Simulation summary

BEEF-vdW gives PbAtI (Cm) an energy of mixing from PbAt2 and PbI2 in the P63mc structure of 0.175 meV/atom.